Computed values

* HgZnO2 [R-3m]: HSE06 n-type Fermi surface complexity factor N_v*K* from HSE06 1.1, HSE06 electron effective mass along the lightest direction 0.23 m_e, HSE06 conduction-band effective mass in the heavy-mass direction 0.55 m_e, assured HSE06 conduction-band complexity factor 1.1, assured electron density-of-states effective mass (HSE06) 0.40 m_e, minimum vertical separation between the two lowest conduction bands near the CBM (HSE06, up to 5 eV) 4.15 eV
* monoclinic AgZn2GaTe4 [Cm]: HSE06 n-type Fermi surface complexity factor N_v*K* from HSE06 0.8, HSE06 electron effective mass along the lightest direction 0.13 m_e, HSE06 conduction-band effective mass in the heavy-mass direction 0.19 m_e, minimum same-k energy spacing from the lowest conduction band to the next near the conduction band minimum in HSE06 0.98 eV, assured HSE06 conduction-band complexity factor 0.8, assured electron density-of-states effective mass (HSE06) 0.14 m_e
* Ag2MoCl6 [R-3]: HSE06 (remark: without spin-orbit coupling) n-type Fermi surface complexity factor N_v*K* from HSE06 0.7, HSE06 electron effective mass along the lightest direction 1.52 m_e, HSE06 conduction-band effective mass in the heavy-mass direction 1.83 m_e, minimum same-k energy spacing from the lowest conduction band to the next near the conduction band minimum in HSE06 2.97 eV, assured HSE06 conduction-band complexity factor 0.7, assured electron density-of-states effective mass (HSE06) 1.23 m_e
* alpha-silver gallium oxide: HSE06 n-type Fermi surface complexity factor N_v*K* from HSE06 1.1, HSE06 electron effective mass along the lightest direction 0.25 m_e, HSE06 conduction-band effective mass in the heavy-mass direction 0.49 m_e, assured HSE06 conduction-band complexity factor 1.1, assured electron density-of-states effective mass (HSE06) 0.38 m_e, minimum vertical separation between the two lowest conduction bands near the CBM (HSE06, up to 5 eV) 4.62 eV